Computed values

With MACE-MPA-0 (machine-learned potential), we obtain for tetragonal MgTaPtAu intermetallic (P4mm) (3 + 3 superlattice) an atomic volume of 16.8 Å³ per atom.
Calculations on tetragonal BaSrCd2Sb4 (barium strontium cadmium antimonide) (P4mm) (3 + 3 superlattice) with SG4 yield an atomic volume of 29.2 Å³ per atom.
Calculations on Ti2Tc2NiPdAl2 (P-4m2) (2 + 2 superlattice) with r²SCAN yield an atomic volume of 13.9 Å³ per atom.
With GGA-PBEsol, we obtain for tetragonal BaCo2Ga2 intermetallic (I4/mmm) an atomic volume of 19.3 Å³ per atom.
With GGA-PBEsol, we obtain for orthorhombic CoNiFe2 intermetallic (Imm2) an atomic volume of 10.6 Å³ per atom.
Calculations on tetragonal Fe2CoPt intermetallic (I4/mmm) with PET-OMat-S (machine-learned potential) yield an atomic volume of 12.7 Å³ per atom.
Calculations on rhombohedral Ba3Sr3Sn2O2 (barium strontium tin oxide) (R-3m) (1 + 1 superlattice) with BEEF-vdW yield an atomic volume of 30.8 Å³ per atom.
With GGA-PBEsol, we obtain for rhombohedral TaCoNiSi3 (tantalum cobalt nickel silicide) (R3m) an atomic volume of 13.8 Å³ per atom.
With GGA-PBEsol, we obtain for monoclinic LaYIr2AlGa2 (Cm) (1 + 1 superlattice) an atomic volume of 19.3 Å³ per atom.
Calculations on trigonal Na2Cu2BrClI2 (P3m1) (2 + 2 superlattice) with r²SCAN yield an atomic volume of 29.8 Å³ per atom.
With r²SCAN, we obtain for Rh2AlGa (P-3m1) (3 + 3 superlattice) an atomic volume of 13.4 Å³ per atom.
With GGA-PBEsol, we obtain for BaNiS3 (P63/mmc) an atomic volume of 20.5 Å³ per atom.
With N12, we obtain for cubic BaSrGaNbO6 (F-43m) (1 + 1 superlattice) an atomic volume of 12.5 Å³ per atom.
Calculations on Zr2CdC (Cmcm) with PET-OMat-S (machine-learned potential) yield an atomic volume of 17.8 Å³ per atom.
Calculations on orthorhombic Ca2Pt2Zn intermetallic (Immm) with GGA-PBEsol yield an atomic volume of 20.4 Å³ per atom.
Calculations on Ga2GeTe (R-3m) with r²SCAN yield an atomic volume of 21.9 Å³ per atom.